r2SCAN + T-matrix and Boltzmann transport gives Na on C's site in 3C-SiC [F-43m] (charge +3, Na relaxed off the site, no free-carrier scattering, 1e20 defects/cm³) (remark: this method missed its lab check on dopants that give free carriers; the defect's scattering is probably a little low; rough, as an atom is too loosely held to be harmonic) a phonon thermal conductivity at 200 K of 148 W m⁻¹ K⁻¹, a phonon thermal conductivity at 400 K of 114 W m⁻¹ K⁻¹ and a phonon thermal conductivity at 600 K of 89.9 W m⁻¹ K⁻¹.